DFT results

In7PAs6 (R3, #146), neutral interstitial Cu atom, 28-atom cell; r²SCAN; largest shift of a host atom: 0.068 Å